compound  system  method  remark  E_B(O 1s) (adsorbate-free surface E_vac = 0, calibrated to one experimental line) [eV]  binding energy offset of the oxygen 1s photoemission peak from the substrate's own peak [eV]
(101) face of alpha-cristobalite SiO2 with 2.4 O-bound trimethylsilyl groups and 2.4 OH groups per square nanometre  O atom (in a molecule with no bond to the surface; bonded to P; accepting an H bond from O) of intact adsorbed BuPO3H2, coverage 0.61 per nm²  HSE06 ΔSCF on r2SCAN+rVV10 geometries  its lab check passed, but had no case like this; one of several forms of this termination  535.79  -1.44
bare monoclinic ZrO2(-111)  surface O atom (bonded to 2 Zr, and to Mg of the adsorbate; level with the adsorbate-free surface's top heavy atom) beside intact adsorbed MgCp2, coverage 0.75 per nm²  PBEsol ΔSCF on r2SCAN+rVV10 geometries  its lab check passed, but had no case like this; partly dissociated, with a bond stretched by over 18%  534.86  -0.48